Relaxed structures from a DFT study of an adlayer of CH on Al-terminated Ni2Al3(10-11)

They can include metastable forms and reference structures, such as a clean host or a free molecule. Learned potentials proposed many of the starting structures, and made any amorphous part.

A slab (Al60CHNi30), relaxed in rev-vdW-DF2 with the first 50 atoms held:
92
Lattice="11.7163 0 0 -5.5533 10.3166 0 0 0 25" pbc="T T F"
Al 5.361 1.13 6
Al 1.908 3.193 6
Al -1.546 5.256 6
Al 6.716 7.32 6
Al 3.262 9.383 6
Al 2.685 0.572 6.107
Al 8.154 1.882 6.054
Al -0.769 2.635 6.107
Al 4.7 3.946 6.054
Al 7.493 4.698 6.107
Al 1.246 6.009 6.054
Al 4.039 6.762 6.107
Al -2.208 8.072 6.054
Al 0.585 8.825 6.107
Al 6.055 10.136 6.054
Ni 9.837 0.777 7.418
Ni 6.383 2.841 7.418
Ni 2.929 4.904 7.418
Ni -0.524 6.967 7.418
Ni -3.978 9.031 7.418
Ni 7.162 0.221 7.528
Ni 3.708 2.284 7.528
Ni 0.254 4.348 7.528
Ni -3.2 6.411 7.528
Ni 5.063 8.474 7.528
Al 2.598 0.427 8.839
Al -0.856 2.49 8.839
Al 7.407 4.553 8.839
Al 3.953 6.617 8.839
Al 0.499 8.68 8.839
Al 5.391 1.179 8.892
Al 8.184 1.932 8.946
Al 1.937 3.243 8.892
Al 4.73 3.995 8.946
Al -1.517 5.306 8.892
Al 1.276 6.059 8.946
Al 6.746 7.369 8.892
Al -2.178 8.122 8.946
Al 3.292 9.433 8.892
Al 6.085 10.185 8.946
Ni 7.074 0.074 10.257
Ni 3.62 2.138 10.257
Ni 0.166 4.201 10.257
Ni -3.287 6.264 10.257
Ni 4.975 8.328 10.257
Ni 0.945 1.582 10.366
Ni 9.207 3.645 10.366
Ni 5.753 5.708 10.366
Ni 2.299 7.771 10.366
Ni -1.155 9.835 10.366
Al 8.11 1.796 11.639
Al 4.65 3.856 11.64
Al 1.192 5.922 11.64
Al -2.263 7.992 11.639
Al 2.617 0.449 11.712
Al -0.845 2.517 11.712
Al 7.421 4.568 11.709
Al 3.972 6.648 11.721
Al 0.505 8.7 11.709
Al 6.001 10.046 11.654
Al 5.419 1.217 11.767
Al 1.96 3.28 11.767
Al -1.497 5.348 11.767
Al 6.765 7.404 11.788
Al 3.313 9.466 11.788
Ni 9.894 0.87 13.238
Ni 0.839 1.405 13.212
Ni 9.082 3.473 13.201
Ni 5.637 5.517 13.173
Ni 2.186 7.579 13.173
Ni -3.924 9.124 13.238
Ni -1.246 9.643 13.201
Ni 6.451 2.905 13.273
Ni 2.967 4.968 13.282
Ni -0.5 7.057 13.273
Al 8.026 1.581 14.431
Al 4.555 3.664 14.422
Al 1.067 5.747 14.422
Al -2.412 7.817 14.431
Al 2.731 0.614 14.476
Al 5.367 1.096 14.468
Al -0.754 2.696 14.476
Al 1.892 3.166 14.484
Al 7.496 4.787 14.479
Al -1.58 5.246 14.469
Al 4.036 6.757 14.466
Al 6.635 7.345 14.498
Al 0.662 8.87 14.479
Al 3.323 9.324 14.498
Al 5.929 9.924 14.453
C 4.978 8.333 15.359
H 4.998 8.365 16.463

A slab (Al60CHNi30), relaxed in rev-vdW-DF2 with the first 50 atoms held:
92
Lattice="11.7163 0 0 -5.5533 10.3166 0 0 0 25" pbc="T T F"
Al 5.361 1.13 6
Al 1.908 3.193 6
Al -1.546 5.256 6
Al 6.716 7.32 6
Al 3.262 9.383 6
Al 2.685 0.572 6.107
Al 8.154 1.882 6.054
Al -0.769 2.635 6.107
Al 4.7 3.946 6.054
Al 7.493 4.698 6.107
Al 1.246 6.009 6.054
Al 4.039 6.762 6.107
Al -2.208 8.072 6.054
Al 0.585 8.825 6.107
Al 6.055 10.136 6.054
Ni 9.837 0.777 7.418
Ni 6.383 2.841 7.418
Ni 2.929 4.904 7.418
Ni -0.524 6.967 7.418
Ni -3.978 9.031 7.418
Ni 7.162 0.221 7.528
Ni 3.708 2.284 7.528
Ni 0.254 4.348 7.528
Ni -3.2 6.411 7.528
Ni 5.063 8.474 7.528
Al 2.598 0.427 8.839
Al -0.856 2.49 8.839
Al 7.407 4.553 8.839
Al 3.953 6.617 8.839
Al 0.499 8.68 8.839
Al 5.391 1.179 8.892
Al 8.184 1.932 8.946
Al 1.937 3.243 8.892
Al 4.73 3.995 8.946
Al -1.517 5.306 8.892
Al 1.276 6.059 8.946
Al 6.746 7.369 8.892
Al -2.178 8.122 8.946
Al 3.292 9.433 8.892
Al 6.085 10.185 8.946
Ni 7.074 0.074 10.257
Ni 3.62 2.138 10.257
Ni 0.166 4.201 10.257
Ni -3.287 6.264 10.257
Ni 4.975 8.328 10.257
Ni 0.945 1.582 10.366
Ni 9.207 3.645 10.366
Ni 5.753 5.708 10.366
Ni 2.299 7.771 10.366
Ni -1.155 9.835 10.366
Al 4.651 3.878 11.641
Al 6.018 10.06 11.641
Al 2.601 0.441 11.706
Al 8.097 1.786 11.662
Al -0.832 2.509 11.723
Al 7.412 4.583 11.723
Al -1.497 5.34 11.736
Al 1.2 5.899 11.667
Al 3.964 6.626 11.706
Al -2.282 7.98 11.667
Al 0.54 8.75 11.742
Al 5.398 1.242 11.761
Al 1.968 3.273 11.786
Al 6.757 7.411 11.786
Al 3.344 9.468 11.761
Ni -0.486 7.032 13.059
Ni 2.198 7.614 13.148
Ni -1.245 9.671 13.148
Ni 0.827 1.387 13.24
Ni 9.103 3.47 13.167
Ni 5.638 5.512 13.24
Ni 9.883 0.854 13.282
Ni 6.429 2.917 13.282
Ni 2.975 5.015 13.317
Ni -3.902 9.124 13.317
Al 2.804 0.746 14.418
Al 4.461 3.549 14.392
Al -1.548 5.253 14.425
Al 4.136 6.949 14.418
Al 5.819 9.737 14.392
Al 5.481 0.998 14.452
Al 8.06 1.725 14.491
Al -0.767 2.687 14.503
Al 1.772 3.28 14.494
Al 7.538 4.725 14.503
Al 1.125 5.923 14.527
Al 6.856 7.242 14.494
Al -2.225 7.925 14.527
Al 3.089 9.426 14.452
Al 0.489 8.664 14.62
C -0.529 6.96 15.344
H -0.681 6.706 16.408

A slab (Al60C5H5Ni30), relaxed in rev-vdW-DF2 with the first 50 atoms held:
100
Lattice="11.7163 0 0 -5.5533 10.3166 0 0 0 25" pbc="T T F"
Al 5.361 1.13 6
Al 1.908 3.193 6
Al -1.546 5.256 6
Al 6.716 7.32 6
Al 3.262 9.383 6
Al 2.685 0.572 6.107
Al 8.154 1.882 6.054
Al -0.769 2.635 6.107
Al 4.7 3.946 6.054
Al 7.493 4.698 6.107
Al 1.246 6.009 6.054
Al 4.039 6.762 6.107
Al -2.208 8.072 6.054
Al 0.585 8.825 6.107
Al 6.055 10.136 6.054
Ni 9.837 0.777 7.418
Ni 6.383 2.841 7.418
Ni 2.929 4.904 7.418
Ni -0.524 6.967 7.418
Ni -3.978 9.031 7.418
Ni 7.162 0.221 7.528
Ni 3.708 2.284 7.528
Ni 0.254 4.348 7.528
Ni -3.2 6.411 7.528
Ni 5.063 8.474 7.528
Al 2.598 0.427 8.839
Al -0.856 2.49 8.839
Al 7.407 4.553 8.839
Al 3.953 6.617 8.839
Al 0.499 8.68 8.839
Al 5.391 1.179 8.892
Al 8.184 1.932 8.946
Al 1.937 3.243 8.892
Al 4.73 3.995 8.946
Al -1.517 5.306 8.892
Al 1.276 6.059 8.946
Al 6.746 7.369 8.892
Al -2.178 8.122 8.946
Al 3.292 9.433 8.892
Al 6.085 10.185 8.946
Ni 7.074 0.074 10.257
Ni 3.62 2.138 10.257
Ni 0.166 4.201 10.257
Ni -3.287 6.264 10.257
Ni 4.975 8.328 10.257
Ni 0.945 1.582 10.366
Ni 9.207 3.645 10.366
Ni 5.753 5.708 10.366
Ni 2.299 7.771 10.366
Ni -1.155 9.835 10.366
Al 8.097 1.791 11.638
Al 4.643 3.854 11.638
Al 1.19 5.918 11.638
Al -2.264 7.981 11.638
Al 5.998 10.044 11.638
Al 2.613 0.451 11.701
Al -0.841 2.515 11.701
Al 7.421 4.578 11.702
Al 3.967 6.641 11.702
Al 0.513 8.705 11.702
Al 5.404 1.206 11.818
Al 1.95 3.269 11.818
Al -1.504 5.332 11.818
Al 6.759 7.396 11.818
Al 3.304 9.459 11.818
Ni 0.834 1.397 13.146
Ni 9.096 3.46 13.146
Ni 5.642 5.524 13.147
Ni 2.189 7.587 13.146
Ni -1.265 9.65 13.147
Ni 9.893 0.868 13.229
Ni 6.439 2.932 13.229
Ni 2.985 4.995 13.229
Ni -0.469 7.058 13.229
Ni -3.923 9.121 13.229
Al 8.017 1.65 14.442
Al 4.563 3.714 14.442
Al 1.109 5.777 14.442
Al -2.345 7.84 14.442
Al 5.918 9.904 14.442
Al 2.685 0.576 14.459
Al 5.351 1.114 14.531
Al -0.769 2.639 14.459
Al 1.897 3.177 14.532
Al 7.493 4.702 14.459
Al -1.557 5.24 14.531
Al 4.039 6.765 14.459
Al 6.705 7.303 14.531
Al 0.586 8.828 14.459
Al 3.252 9.367 14.531
C 7.071 0.071 15.389
C 3.617 2.135 15.389
C 0.164 4.197 15.389
C -3.289 6.261 15.389
C 4.972 8.324 15.389
H 7.093 0.108 16.494
H 3.64 2.173 16.494
H 0.187 4.235 16.495
H -3.267 6.299 16.494
H 4.995 8.362 16.494

A slab (Al60C5H5Ni30), relaxed in rev-vdW-DF2 with the first 50 atoms held:
100
Lattice="11.7163 0 0 -5.5533 10.3166 0 0 0 25" pbc="T T F"
Al 5.361 1.13 6
Al 1.908 3.193 6
Al -1.546 5.256 6
Al 6.716 7.32 6
Al 3.262 9.383 6
Al 2.685 0.572 6.107
Al 8.154 1.882 6.054
Al -0.769 2.635 6.107
Al 4.7 3.946 6.054
Al 7.493 4.698 6.107
Al 1.246 6.009 6.054
Al 4.039 6.762 6.107
Al -2.208 8.072 6.054
Al 0.585 8.825 6.107
Al 6.055 10.136 6.054
Ni 9.837 0.777 7.418
Ni 6.383 2.841 7.418
Ni 2.929 4.904 7.418
Ni -0.524 6.967 7.418
Ni -3.978 9.031 7.418
Ni 7.162 0.221 7.528
Ni 3.708 2.284 7.528
Ni 0.254 4.348 7.528
Ni -3.2 6.411 7.528
Ni 5.063 8.474 7.528
Al 2.598 0.427 8.839
Al -0.856 2.49 8.839
Al 7.407 4.553 8.839
Al 3.953 6.617 8.839
Al 0.499 8.68 8.839
Al 5.391 1.179 8.892
Al 8.184 1.932 8.946
Al 1.937 3.243 8.892
Al 4.73 3.995 8.946
Al -1.517 5.306 8.892
Al 1.276 6.059 8.946
Al 6.746 7.369 8.892
Al -2.178 8.122 8.946
Al 3.292 9.433 8.892
Al 6.085 10.185 8.946
Ni 7.074 0.074 10.257
Ni 3.62 2.138 10.257
Ni 0.166 4.201 10.257
Ni -3.287 6.264 10.257
Ni 4.975 8.328 10.257
Ni 0.945 1.582 10.366
Ni 9.207 3.645 10.366
Ni 5.753 5.708 10.366
Ni 2.299 7.771 10.366
Ni -1.155 9.835 10.366
Al 8.097 1.804 11.648
Al 4.658 3.86 11.639
Al 1.191 5.908 11.649
Al 5.994 10.044 11.64
Al 2.602 0.432 11.681
Al -0.84 2.524 11.708
Al 7.426 4.588 11.711
Al 3.977 6.649 11.707
Al -2.268 7.955 11.678
Al 0.522 8.72 11.738
Al 5.405 1.227 11.804
Al 1.961 3.264 11.81
Al -1.491 5.327 11.789
Al 6.754 7.399 11.804
Al 3.309 9.464 11.813
Ni 0.848 1.372 13.135
Ni 2.181 7.598 13.126
Ni -1.259 9.671 13.074
Ni 9.867 0.895 13.23
Ni 6.461 2.954 13.229
Ni 9.107 3.487 13.204
Ni 3.013 4.987 13.224
Ni 5.647 5.535 13.173
Ni -0.482 7.012 13.171
Ni -3.932 9.098 13.274
Al 2.716 0.588 14.426
Al 4.591 3.708 14.45
Al 5.868 9.926 14.437
Al 5.359 1.087 14.506
Al 7.993 1.652 14.458
Al -0.714 2.598 14.462
Al 1.945 3.165 14.517
Al 7.527 4.775 14.52
Al -1.426 5.211 14.539
Al 1.161 5.811 14.466
Al 3.995 6.787 14.462
Al 6.643 7.338 14.538
Al 3.182 9.369 14.525
Al -2.316 8.053 14.622
Al 0.489 8.75 14.589
C 0.266 4.152 15.343
C -0.681 7.196 15.314
C 7.032 0.062 15.388
C 3.653 2.122 15.373
C 4.91 8.36 15.374
H -0.508 6.715 16.293
H 0.258 4.212 16.448
H 7.061 0.115 16.494
H 3.669 2.14 16.478
H 4.948 8.407 16.478

A slab (Al60C6H6Ni30), relaxed in rev-vdW-DF2 with the first 50 atoms held:
102
Lattice="11.7163 0 0 -5.5533 10.3166 0 0 0 25" pbc="T T F"
Al 5.361 1.13 6
Al 1.908 3.193 6
Al -1.546 5.256 6
Al 6.716 7.32 6
Al 3.262 9.383 6
Al 2.685 0.572 6.107
Al 8.154 1.882 6.054
Al -0.769 2.635 6.107
Al 4.7 3.946 6.054
Al 7.493 4.698 6.107
Al 1.246 6.009 6.054
Al 4.039 6.762 6.107
Al -2.208 8.072 6.054
Al 0.585 8.825 6.107
Al 6.055 10.136 6.054
Ni 9.837 0.777 7.418
Ni 6.383 2.841 7.418
Ni 2.929 4.904 7.418
Ni -0.524 6.967 7.418
Ni -3.978 9.031 7.418
Ni 7.162 0.221 7.528
Ni 3.708 2.284 7.528
Ni 0.254 4.348 7.528
Ni -3.2 6.411 7.528
Ni 5.063 8.474 7.528
Al 2.598 0.427 8.839
Al -0.856 2.49 8.839
Al 7.407 4.553 8.839
Al 3.953 6.617 8.839
Al 0.499 8.68 8.839
Al 5.391 1.179 8.892
Al 8.184 1.932 8.946
Al 1.937 3.243 8.892
Al 4.73 3.995 8.946
Al -1.517 5.306 8.892
Al 1.276 6.059 8.946
Al 6.746 7.369 8.892
Al -2.178 8.122 8.946
Al 3.292 9.433 8.892
Al 6.085 10.185 8.946
Ni 7.074 0.074 10.257
Ni 3.62 2.138 10.257
Ni 0.166 4.201 10.257
Ni -3.287 6.264 10.257
Ni 4.975 8.328 10.257
Ni 0.945 1.582 10.366
Ni 9.207 3.645 10.366
Ni 5.753 5.708 10.366
Ni 2.299 7.771 10.366
Ni -1.155 9.835 10.366
Al 1.214 5.908 11.641
Al -2.265 7.975 11.641
Al 5.982 10.059 11.641
Al 2.611 0.454 11.692
Al 8.08 1.788 11.672
Al -0.843 2.512 11.693
Al 4.653 3.835 11.672
Al 7.434 4.599 11.744
Al 3.966 6.638 11.693
Al 0.517 8.704 11.692
Al 5.402 1.198 11.811
Al 1.959 3.27 11.821
Al -1.485 5.336 11.802
Al 6.757 7.411 11.802
Al 3.306 9.464 11.821
Ni 0.832 1.404 13.139
Ni 9.114 3.489 13.103
Ni 5.66 5.553 13.103
Ni 2.197 7.588 13.139
Ni -1.266 9.648 13.135
Ni 6.419 2.9 13.176
Ni -0.455 7.057 13.211
Ni -3.932 9.134 13.211
Ni 9.859 0.906 13.265
Ni 3.033 4.984 13.266
Al 2.677 0.571 14.447
Al 1.127 5.775 14.434
Al -2.324 7.878 14.441
Al 0.589 8.818 14.447
Al 5.905 9.92 14.434
Al 5.351 1.113 14.539
Al -0.768 2.664 14.453
Al 1.926 3.177 14.53
Al -1.554 5.257 14.517
Al 4.065 6.777 14.453
Al 6.72 7.314 14.517
Al 3.239 9.392 14.53
Al 8.005 1.766 14.598
Al 4.669 3.759 14.598
Al 7.508 4.724 14.577
C 6.578 3.167 15.301
C 7.067 0.048 15.366
C 3.601 2.119 15.366
C 0.172 4.211 15.379
C -3.247 6.332 15.388
C 4.98 8.337 15.379
H 6.313 2.724 16.276
H 7.065 0.091 16.472
H 3.639 2.138 16.472
H 0.191 4.253 16.484
H -3.235 6.352 16.494
H 5.008 8.373 16.484

A slab (Al60C6H6Ni30), relaxed in rev-vdW-DF2 with the first 50 atoms held:
102
Lattice="11.7163 0 0 -5.5533 10.3166 0 0 0 25" pbc="T T F"
Al 5.361 1.13 6
Al 1.908 3.193 6
Al -1.546 5.256 6
Al 6.716 7.32 6
Al 3.262 9.383 6
Al 2.685 0.572 6.107
Al 8.154 1.882 6.054
Al -0.769 2.635 6.107
Al 4.7 3.946 6.054
Al 7.493 4.698 6.107
Al 1.246 6.009 6.054
Al 4.039 6.762 6.107
Al -2.208 8.072 6.054
Al 0.585 8.825 6.107
Al 6.055 10.136 6.054
Ni 9.837 0.777 7.418
Ni 6.383 2.841 7.418
Ni 2.929 4.904 7.418
Ni -0.524 6.967 7.418
Ni -3.978 9.031 7.418
Ni 7.162 0.221 7.528
Ni 3.708 2.284 7.528
Ni 0.254 4.348 7.528
Ni -3.2 6.411 7.528
Ni 5.063 8.474 7.528
Al 2.598 0.427 8.839
Al -0.856 2.49 8.839
Al 7.407 4.553 8.839
Al 3.953 6.617 8.839
Al 0.499 8.68 8.839
Al 5.391 1.179 8.892
Al 8.184 1.932 8.946
Al 1.937 3.243 8.892
Al 4.73 3.995 8.946
Al -1.517 5.306 8.892
Al 1.276 6.059 8.946
Al 6.746 7.369 8.892
Al -2.178 8.122 8.946
Al 3.292 9.433 8.892
Al 6.085 10.185 8.946
Ni 7.074 0.074 10.257
Ni 3.62 2.138 10.257
Ni 0.166 4.201 10.257
Ni -3.287 6.264 10.257
Ni 4.975 8.328 10.257
Ni 0.945 1.582 10.366
Ni 9.207 3.645 10.366
Ni 5.753 5.708 10.366
Ni 2.299 7.771 10.366
Ni -1.155 9.835 10.366
Al 4.648 3.859 11.626
Al 1.201 5.912 11.634
Al -2.271 7.986 11.634
Al 6.004 10.049 11.626
Al 2.602 0.462 11.7
Al 8.088 1.772 11.683
Al -0.827 2.529 11.721
Al 7.427 4.597 11.721
Al 3.982 6.637 11.7
Al 0.52 8.716 11.702
Al 5.394 1.21 11.796
Al 1.957 3.264 11.82
Al -1.491 5.349 11.805
Al 6.756 7.397 11.82
Al 3.317 9.449 11.796
Ni 9.117 3.493 13.118
Ni 2.199 7.59 13.133
Ni -1.267 9.66 13.133
Ni 9.886 0.848 13.161
Ni 0.809 1.409 13.185
Ni 6.423 2.917 13.161
Ni 3.001 4.998 13.212
Ni 5.666 5.507 13.185
Ni -0.463 7.069 13.216
Ni -3.93 9.138 13.212
Al 4.577 3.701 14.432
Al 1.138 5.799 14.435
Al -2.341 7.876 14.435
Al 5.897 9.911 14.432
Al 2.685 0.589 14.453
Al 5.362 1.114 14.51
Al 1.892 3.188 14.53
Al -1.543 5.261 14.533
Al 4.054 6.77 14.453
Al 6.718 7.303 14.53
Al 0.58 8.816 14.461
Al 3.248 9.377 14.51
Al 8.018 1.655 14.575
Al -0.841 2.609 14.584
Al 7.505 4.622 14.581
C 8.96 3.229 15.234
C 7.051 0.036 15.404
C 3.626 2.137 15.38
C 0.208 4.23 15.351
C -3.282 6.313 15.351
C 4.971 8.333 15.38
H 9.245 3.718 16.183
H 7.067 0.063 16.51
H 3.663 2.172 16.484
H 0.179 4.265 16.458
H -3.239 6.304 16.458
H 4.984 8.382 16.485

A slab (Al60C7H7Ni30), relaxed in rev-vdW-DF2 with the first 50 atoms held:
104
Lattice="11.7163 0 0 -5.5533 10.3166 0 0 0 25" pbc="T T F"
Al 5.361 1.13 6
Al 1.908 3.193 6
Al -1.546 5.256 6
Al 6.716 7.32 6
Al 3.262 9.383 6
Al 2.685 0.572 6.107
Al 8.154 1.882 6.054
Al -0.769 2.635 6.107
Al 4.7 3.946 6.054
Al 7.493 4.698 6.107
Al 1.246 6.009 6.054
Al 4.039 6.762 6.107
Al -2.208 8.072 6.054
Al 0.585 8.825 6.107
Al 6.055 10.136 6.054
Ni 9.837 0.777 7.418
Ni 6.383 2.841 7.418
Ni 2.929 4.904 7.418
Ni -0.524 6.967 7.418
Ni -3.978 9.031 7.418
Ni 7.162 0.221 7.528
Ni 3.708 2.284 7.528
Ni 0.254 4.348 7.528
Ni -3.2 6.411 7.528
Ni 5.063 8.474 7.528
Al 2.598 0.427 8.839
Al -0.856 2.49 8.839
Al 7.407 4.553 8.839
Al 3.953 6.617 8.839
Al 0.499 8.68 8.839
Al 5.391 1.179 8.892
Al 8.184 1.932 8.946
Al 1.937 3.243 8.892
Al 4.73 3.995 8.946
Al -1.517 5.306 8.892
Al 1.276 6.059 8.946
Al 6.746 7.369 8.892
Al -2.178 8.122 8.946
Al 3.292 9.433 8.892
Al 6.085 10.185 8.946
Ni 7.074 0.074 10.257
Ni 3.62 2.138 10.257
Ni 0.166 4.201 10.257
Ni -3.287 6.264 10.257
Ni 4.975 8.328 10.257
Ni 0.945 1.582 10.366
Ni 9.207 3.645 10.366
Ni 5.753 5.708 10.366
Ni 2.299 7.771 10.366
Ni -1.155 9.835 10.366
Al 4.663 3.839 11.643
Al 1.17 5.926 11.643
Al 2.62 0.469 11.737
Al 8.137 1.758 11.674
Al -0.829 2.53 11.737
Al 7.422 4.572 11.683
Al 3.967 6.641 11.686
Al -2.309 7.998 11.674
Al 0.508 8.703 11.684
Al 5.993 10.032 11.677
Al 5.43 1.213 11.804
Al 1.964 3.288 11.787
Al -1.506 5.356 11.804
Al 6.753 7.39 11.816
Al 3.307 9.449 11.816
Ni 0.862 1.443 13.075
Ni 9.12 3.488 13.102
Ni 5.649 5.519 13.129
Ni 2.183 7.59 13.129
Ni -1.252 9.684 13.102
Ni 9.929 0.809 13.209
Ni 6.504 2.916 13.248
Ni 2.987 5 13.198
Ni -0.515 7.109 13.248
Ni -3.993 9.126 13.21
Al 4.602 3.743 14.434
Al 7.52 4.708 14.442
Al 1.114 5.826 14.434
Al 4.026 6.739 14.447
Al 0.581 8.853 14.442
Al 5.379 1.129 14.517
Al 1.909 3.195 14.508
Al -1.555 5.271 14.517
Al 2.693 0.615 14.579
Al 8.146 1.684 14.579
Al -0.735 2.663 14.579
Al 6.681 7.332 14.553
Al -2.378 7.972 14.58
Al 3.289 9.358 14.553
Al 6.001 10.045 14.787
C 10.077 1.093 15.322
C -3.814 9.391 15.323
C 7.076 0.075 15.357
C 3.666 2.212 15.379
C 0.21 4.276 15.379
C -3.288 6.266 15.357
C 4.941 8.271 15.362
H 9.709 0.722 16.296
H -3.965 8.89 16.296
H 7.092 0.09 16.464
H 3.676 2.239 16.485
H 0.229 4.298 16.485
H -3.282 6.287 16.464
H 4.951 8.287 16.471

A slab (Al60C7H7Ni30), relaxed in rev-vdW-DF2 with the first 50 atoms held:
104
Lattice="11.7163 0 0 -5.5533 10.3166 0 0 0 25" pbc="T T F"
Al 5.361 1.13 6
Al 1.908 3.193 6
Al -1.546 5.256 6
Al 6.716 7.32 6
Al 3.262 9.383 6
Al 2.685 0.572 6.107
Al 8.154 1.882 6.054
Al -0.769 2.635 6.107
Al 4.7 3.946 6.054
Al 7.493 4.698 6.107
Al 1.246 6.009 6.054
Al 4.039 6.762 6.107
Al -2.208 8.072 6.054
Al 0.585 8.825 6.107
Al 6.055 10.136 6.054
Ni 9.837 0.777 7.418
Ni 6.383 2.841 7.418
Ni 2.929 4.904 7.418
Ni -0.524 6.967 7.418
Ni -3.978 9.031 7.418
Ni 7.162 0.221 7.528
Ni 3.708 2.284 7.528
Ni 0.254 4.348 7.528
Ni -3.2 6.411 7.528
Ni 5.063 8.474 7.528
Al 2.598 0.427 8.839
Al -0.856 2.49 8.839
Al 7.407 4.553 8.839
Al 3.953 6.617 8.839
Al 0.499 8.68 8.839
Al 5.391 1.179 8.892
Al 8.184 1.932 8.946
Al 1.937 3.243 8.892
Al 4.73 3.995 8.946
Al -1.517 5.306 8.892
Al 1.276 6.059 8.946
Al 6.746 7.369 8.892
Al -2.178 8.122 8.946
Al 3.292 9.433 8.892
Al 6.085 10.185 8.946
Ni 7.074 0.074 10.257
Ni 3.62 2.138 10.257
Ni 0.166 4.201 10.257
Ni -3.287 6.264 10.257
Ni 4.975 8.328 10.257
Ni 0.945 1.582 10.366
Ni 9.207 3.645 10.366
Ni 5.753 5.708 10.366
Ni 2.299 7.771 10.366
Ni -1.155 9.835 10.366
Al 8.103 1.796 11.642
Al 2.627 0.47 11.736
Al -0.844 2.516 11.684
Al 4.625 3.849 11.672
Al 7.424 4.576 11.684
Al 1.176 5.913 11.682
Al 3.977 6.662 11.736
Al -2.259 7.964 11.682
Al 0.51 8.699 11.683
Al 6.005 10.023 11.672
Al 5.42 1.218 11.804
Al 1.946 3.277 11.797
Al -1.498 5.338 11.826
Al 6.771 7.393 11.797
Al 3.312 9.477 11.804
Ni 0.847 1.423 13.101
Ni 9.102 3.469 13.125
Ni 5.66 5.547 13.101
Ni 2.201 7.624 13.09
Ni -1.237 9.678 13.09
Ni 9.931 0.872 13.244
Ni 6.422 2.968 13.244
Ni 2.959 4.976 13.166
Ni -3.929 9.091 13.166
Ni -0.453 7.087 13.299
Al 8.027 1.669 14.43
Al -0.759 2.645 14.448
Al 7.497 4.712 14.448
Al 0.61 8.866 14.446
Al 5.349 1.151 14.513
Al 1.909 3.194 14.533
Al -1.544 5.26 14.532
Al 6.716 7.322 14.533
Al 3.286 9.382 14.514
Al 2.71 0.587 14.564
Al 4.563 3.864 14.588
Al 1.199 5.843 14.604
Al 4.04 6.791 14.564
Al -2.331 7.952 14.604
Al 6.048 9.976 14.588
C 3.087 5.252 15.288
C -3.747 9.335 15.288
C 7.088 0.098 15.367
C 3.669 2.177 15.358
C 0.141 4.198 15.36
C -3.278 6.24 15.36
C 4.987 8.389 15.358
H 2.876 4.775 16.26
H -4.066 8.922 16.261
H 7.112 0.138 16.473
H 3.664 2.202 16.466
H 0.184 4.218 16.466
H -3.28 6.288 16.466
H 5.011 8.396 16.466

A slab (Al60C7H7Ni30), relaxed in rev-vdW-DF2 with the first 50 atoms held:
104
Lattice="11.7163 0 0 -5.5533 10.3166 0 0 0 25" pbc="T T F"
Al 5.361 1.13 6
Al 1.908 3.193 6
Al -1.546 5.256 6
Al 6.716 7.32 6
Al 3.262 9.383 6
Al 2.685 0.572 6.107
Al 8.154 1.882 6.054
Al -0.769 2.635 6.107
Al 4.7 3.946 6.054
Al 7.493 4.698 6.107
Al 1.246 6.009 6.054
Al 4.039 6.762 6.107
Al -2.208 8.072 6.054
Al 0.585 8.825 6.107
Al 6.055 10.136 6.054
Ni 9.837 0.777 7.418
Ni 6.383 2.841 7.418
Ni 2.929 4.904 7.418
Ni -0.524 6.967 7.418
Ni -3.978 9.031 7.418
Ni 7.162 0.221 7.528
Ni 3.708 2.284 7.528
Ni 0.254 4.348 7.528
Ni -3.2 6.411 7.528
Ni 5.063 8.474 7.528
Al 2.598 0.427 8.839
Al -0.856 2.49 8.839
Al 7.407 4.553 8.839
Al 3.953 6.617 8.839
Al 0.499 8.68 8.839
Al 5.391 1.179 8.892
Al 8.184 1.932 8.946
Al 1.937 3.243 8.892
Al 4.73 3.995 8.946
Al -1.517 5.306 8.892
Al 1.276 6.059 8.946
Al 6.746 7.369 8.892
Al -2.178 8.122 8.946
Al 3.292 9.433 8.892
Al 6.085 10.185 8.946
Ni 7.074 0.074 10.257
Ni 3.62 2.138 10.257
Ni 0.166 4.201 10.257
Ni -3.287 6.264 10.257
Ni 4.975 8.328 10.257
Ni 0.945 1.582 10.366
Ni 9.207 3.645 10.366
Ni 5.753 5.708 10.366
Ni 2.299 7.771 10.366
Ni -1.155 9.835 10.366
Al 8.123 1.785 11.631
Al 1.176 5.935 11.631
Al 2.63 0.48 11.744
Al -0.85 2.524 11.692
Al 4.632 3.832 11.688
Al 7.44 4.593 11.712
Al 3.972 6.665 11.712
Al -2.271 7.974 11.662
Al 0.526 8.701 11.692
Al 5.998 10.034 11.662
Al 5.428 1.202 11.786
Al 1.939 3.286 11.786
Al -1.497 5.334 11.819
Al 6.765 7.402 11.796
Al 3.307 9.463 11.819
Ni 0.843 1.426 13.099
Ni 5.661 5.554 13.103
Ni -1.243 9.672 13.099
Ni 9.929 0.875 13.243
Ni 6.451 2.917 13.156
Ni 9.084 3.472 13.169
Ni 2.965 4.999 13.156
Ni -0.482 7.094 13.243
Ni 2.205 7.581 13.169
Ni -3.939 9.096 13.16
Al 8.014 1.661 14.429
Al -0.743 2.658 14.448
Al 1.118 5.781 14.429
Al 0.593 8.859 14.448
Al 5.347 1.143 14.501
Al 1.926 3.186 14.501
Al -1.557 5.262 14.524
Al 3.272 9.376 14.524
Al 2.69 0.581 14.578
Al 4.589 3.76 14.579
Al 7.431 4.667 14.572
Al 4.041 6.692 14.572
Al 6.72 7.326 14.56
Al -2.333 7.963 14.586
Al 6.018 9.973 14.588
C 5.534 5.343 15.226
C -3.218 6.249 15.33
C 4.928 8.382 15.33
C -3.8 9.329 15.286
C 7.068 0.098 15.371
C 3.639 2.169 15.404
C 0.19 4.207 15.371
H 5.808 5.801 16.194
H -4.047 8.912 16.278
H -3.265 6.293 16.438
H 4.988 8.36 16.438
H 7.081 0.143 16.476
H 3.644 2.177 16.511
H 0.223 4.24 16.476
